Simulation summary

crystal & symmetry & method & result \\
\hline
FeSiS & P21/c & DFT-PBE & mean atomic volume 13.2 Å³/atom \\
Ce₃Co₇P₅ & I4̄m2, No. 119 & DFT (r2SCAN) & formation energy per atom -0.90 eV per atom \\
GeSiP₂N₆ & C2/c, No. 15 & DFT (r2SCAN) & net magnetization 0.00 Bohr magnetons per atom \\
Pt8Cu5Al2 & I4/m & DFT (r2SCAN) & mean atomic volume 13.9 Å³/atom \\